Simulation summary

When Rb2GeSe3 (C2/m) (-1.6% uniaxial strain along [001]) is calculated with CHGNet 0.3.0 (machine-learned potential), the energy relative to the unstrained cell is 0.209 meV/atom and the uniaxial stress, positive in tension is -0.114 GPa.

When HfZr (#187) is calculated with PET-MAD-S 1.6 (machine-learned potential), the lowest optical phonon at the zone centre (negative if imaginary) is 88.47 cm⁻¹.

We ran PET-OMAD-S (machine-learned potential) on titanium monosilicide (#65) (-1.2% biaxial strain parallel to (100)) and found that its volume is 14.0 Å³ per atom.

We ran GW (G₀W₀@PBEsol) on SnGeSSe (Pm) (+1.5% shear strain between [010] and [100]) and found that its calculated smallest direct gap is 1.256 eV.

As measured, ZrO2 (phase not stated) has a band gap of 5.8 eV (gate oxide). We ran HSEsol on zirconia (#61) and found that its calculated band gap is 5.32 eV.

We ran rev-vdW-DF2 on SnPb3Br8 (#187) and found that its mean electron mass is 0.91 electron masses.

We ran DFT (PBE) on Na2LiClBr2 (#156) (-3% biaxial strain parallel to (0001)) and found that its strain normal to the (0001) plane is 2.075 %.

We ran DFT (PBEsol) on Cd3SSeTe (#44) and found that its volume is 28.9 Å³ per atom.